compound, space group, system, method, remark, isotropic ¹³C hyperfine coupling a [MHz], axial ¹³C hyperfine coupling b (A∥ = a + 2b) [MHz]
3C-SiC, F-43m, "Al–Al complex (Al(Si)–Al(Si)), 3C polytype, charge -1, spin 1/2, about C2v symmetry, nucleus: C with 4 Si at 1.87 to 1.89 Å, 3.0 Å from the atom with the most spin, mean of 4 alike", r2SCAN on HSE06 geometries, in a test radical the isotropic part was over 25% off the all-electron value, 3.99, 2.80
diamond (C), -, "substitutional W, charge 0, spin 1, about Td symmetry, nucleus: C with 3 C at 1.50 Å and 1 W at 1.87 Å, 1.87 Å from the atom with the most spin, mean of 4 alike", r2SCAN on HSE06 geometries, in a test radical the isotropic part was over 25% off the all-electron value, -12.7, 0.38